DFT results

Formula; Space group; System; Method; E_f [eV]
Zr2AuGa; Amm2; neutral Ga vacancy, Ga-rich; r²SCAN; 2.36
tetragonal Pt17Mg32; P-4m2; neutral Pt vacancy (V_Pt), platinum chemical potential at its upper limit; r²SCAN; 0.41
orthorhombic Al3CuO6; Pna21; neutral O vacancy (V_O), oxygen chemical potential at its upper limit; r²SCAN; 1.04
orthorhombic Hf4NaN5; Immm; neutral N vacancy (V_N), nitrogen chemical potential at its upper limit; r²SCAN; 3.74
CaHf4N6; P2/m; neutral N vacancy, N-rich; r²SCAN; 3.80
monoclinic CoGeO3; C2/c; neutral O vacancy (V_O), oxygen chemical potential at its upper limit; r2SCAN+U; 3.54
CoNiSi; P63/mmc; neutral Ni vacancy, Ni-rich; r²SCAN; 0.78
tetragonal Hg2AgZr5; I4/mmm; neutral Hg vacancy (V_Hg), mercury chemical potential at its upper limit; r²SCAN; 3.04
tetragonal Nb5Ru3O16; P-421m; neutral O vacancy (V_O), oxygen chemical potential at its upper limit; r²SCAN; 4.29
monoclinic PtCaSiO5; C2/c; neutral O vacancy (V_O), oxygen chemical potential at its upper limit; r²SCAN; 2.31
rhombohedral Mg2Sr2As2Se; R-3m; neutral Se vacancy (V_Se), selenium chemical potential at its upper limit; r²SCAN; 5.15
trigonal Zn2Bi6Te4Se2S5; P-3m1; neutral Zn vacancy (V_Zn), zinc chemical potential at its upper limit; r2SCAN+rVV10; 2.99
Ti3VO6; R3; neutral O vacancy, O-rich; r²SCAN; 6.18
orthorhombic Zr6AlN4; Cmcm; neutral N vacancy (V_N), nitrogen chemical potential at its upper limit; r²SCAN; 3.46
NiSb2; Pnnm; neutral Ni vacancy, Ni-rich; r²SCAN; 1.78
monoclinic HfAl39N40; Cm; neutral N vacancy (V_N), nitrogen chemical potential at its upper limit; r²SCAN; 3.89
Ag2SiSe3; Cmc21; neutral Ag vacancy, Ag-rich; r2SCAN+rVV10; 0.37
monoclinic Ru3ErBa4O12; C2/m; neutral O vacancy (V_O), oxygen chemical potential at its upper limit; r²SCAN; 3.57
NiIrO4; Cmmm; neutral O vacancy, O-rich; r²SCAN; 2.50
orthorhombic Be2LiBO4; Pnma; neutral O vacancy (V_O), oxygen chemical potential at its upper limit; r²SCAN; 7.48
CaLa2Pt3As3; R-3c; neutral La vacancy, La-rich; r²SCAN; 5.53
alpha-Mo2HfO8; -; neutral O vacancy (V_O), oxygen chemical potential at its upper limit; r2SCAN+U; 3.92
CsBa6Zr7O21; P2/m; neutral O vacancy, O-rich; r²SCAN; 0.00
cubic TaZrC; F-43m; neutral C vacancy (V_C), carbon chemical potential at its upper limit; r²SCAN; 2.38